Calculated properties

compound	symmetry	system	method	remark	result
Nb$_3$Al	#223	freestanding 0.92-nm-diameter nanowire oriented along the [110] direction, 28 atoms per repeat, as Al7Nb21	RPBE on rescaled r2SCAN geometries	functionals differ widely on its moments	N(E$_F$) 0.764 states/(eV atom)
ScAl	Pm-3m	free-standing 3.1 nm thick (110) film, 13 atomic layers	DFT (r2SCAN)	-	N(E$_F$) 0.430 states/(eV atom)
TiSi$_2$	#63	freestanding 1.51-nm-diameter nanowire oriented along the [001] direction, 45 atoms per repeat, as Ti15Si30	DFT (r2SCAN)	magnetic here, unlike the bulk, perhaps spuriously	N(E$_F$) 0.292 states/(eV atom)
Os$_2$Al$_3$	#139	freestanding 0.44 nm thick membrane with (110) surface orientation, made, 2 atomic layers	PBEsol + non-self-consistent spin-orbit coupling on rescaled r2SCAN geometries	-	N(E$_F$) 1.01 states/(eV atom)
TiN	#225	sulfur atoms randomly occupying nitrogen lattice sites, 2.9 per 100 lattice sites, or 6% of the N sites	r2SCAN on PBEsol geometries	-	N(E$_F$) 0.40 states/(eV atom)
Au	#225	freestanding 1.19 nm thick membrane with (111) surface orientation, made, 5 atomic layers, with 6.8 Cl atoms/nm² adsorbed in an ordered layer on the top face	DFT (r2SCAN)	-	N(E$_F$) per atom of the conductor 0.362 states/(eV atom)
Ru	#194	sulfur atoms randomly occupying ruthenium lattice sites, 12.0 per 100 lattice sites	DFT-PBEsol	many defects may have changed form on relaxing	N(E$_F$) 0.87 states/(eV atom)
amorphous Ni54Al36C10	-	melt-quenched	DFT-PBEsol	some light atoms bonded to each other; not fully relaxed; a learned potential made the glass	DOS at the Fermi level 0.41 states/(eV atom)
amorphous Ru$_{45}$Al$_{30}$N$_{25}$ (a-Ru$_{45}$Al$_{30}$N$_{25}$)	-	melt-quenched	r2SCAN on PBEsol geometries	its elements have begun to separate, so it may depend on the cell's size; not fully relaxed; a learned potential made the glass	DOS at the Fermi level 0.51 states/(eV atom)
NiAl	Pm-3m	randomly placed Cu atoms on Ni sites, 11.8 per 100 lattice sites, or 24% of the Ni sites	LDA on PBEsol geometries	-	N(E$_F$) 0.30 states/(eV atom)
Co	P63/mmc	free-standing 1.19 nm thick (0001) film, 6 atomic layers, with 9.6 F atoms/nm² adsorbed in an ordered layer on the top face	r2SCAN on rescaled PBEsol geometries	-	N(E$_F$) per atom of the conductor 0.479 states/(eV atom)
OsAl	Pm-3m	free-standing 0.48 nm diameter [100] nanowire, 4 atoms per repeat, as Al2Os2	RPBE on rescaled r2SCAN geometries	-	N(E$_F$) 1.07 states/(eV atom)
amorphous Ru$_{48}$W$_{12}$N$_{40}$ (a-Ru$_{48}$W$_{12}$N$_{40}$)	-	melt-quenched	LDA on PBEsol geometries	a learned potential made the glass	DOS at the Fermi level 0.61 states/(eV atom)
Al$_3$Sc	#221	freestanding 2.53-nm-diameter nanowire oriented along the [100] direction, 120 atoms per repeat, as Al90Sc30	RPBE on rescaled r2SCAN geometries	-	N(E$_F$) 0.364 states/(eV atom)
HfSi$_2$	#63	freestanding 0.82-nm-diameter nanowire oriented along the [100] direction, 12 atoms per repeat, as Hf4Si8	DFT (r2SCAN)	partly reconstructed from the ideal cut	N(E$_F$) 0.610 states/(eV atom)